Simulation summary

r²SCAN run on YPO4 [P21/c] finished: net spin moment = 0.00 μB/atom
r²SCAN run on V4W5Mo2 [C2/m] finished: bulk elastic modulus = 267 GPa